First-principles data

Ga3AlAs3Sb (space group Cm)
functional: DFT-r2SCAN
calculated smallest direct gap: 0.796 eV

zirconium disulfide (ZrS2) (space group P42/nmc, #137)
functional: DFT-HSE06
calculated smallest direct gap: 1.708 eV